| Formula | Case | Functional | Remark | Infrared intensity (per cell, field normal to the surface) [km/mol] |
|---|---|---|---|---|
| α-cristobalite SiO2(101) with 4.9 single silanols per nm² | band of the C-C stretch of CH bonded to two C (mixed with the bend of CH bonded to two C; the 3rd highest in wavenumber of 4 such; one mode per cell) at the reacting site after the step O-H* + SiPh(OMe)3 → O-SiPh(OMe)2* + MeOH, 1.6 nm² cell | DFT-PBEsol | not checked against measurements; another conformer than in r2SCAN+rVV10; the product may have lower forms | 0.7 |